Q: What does r²SCAN+U give for SmIG (Sm<sub>3</sub>Fe<sub>5</sub>O<sub>12</sub>)?
A: The elastic constant C<sub>11</sub> is 270 GPa, the elastic constant C<sub>12</sub> is 111 GPa and the elastic constant C<sub>44</sub> is 73.1 GPa.

Task: estimate the r²SCAN result for CuInSn in F-43m.
Answer: elastic constant C<sub>11</sub> 112 GPa, elastic constant C<sub>12</sub> 52.7 GPa and elastic constant C<sub>44</sub> 25.3 GPa

Q: What does r²SCAN give for MgHf<sub>3</sub>Ir<sub>4</sub> in #166 (remark: elastically unstable)?
A: The elastic constant C<sub>11</sub> is 273 GPa, the elastic constant C<sub>12</sub> is 199 GPa, the elastic constant C<sub>13</sub> is 134 GPa, the elastic constant C<sub>33</sub> is 329 GPa, the elastic constant C<sub>44</sub> is -36.9 GPa and the elastic constant C<sub>14</sub> is -77.0 GPa.

Q: What does r²SCAN give for ScMoAl in #38?
A: The elastic constant C<sub>44</sub> is 63.5 GPa, the elastic constant C<sub>55</sub> is 51.5 GPa and the elastic constant C<sub>66</sub> is 47.5 GPa.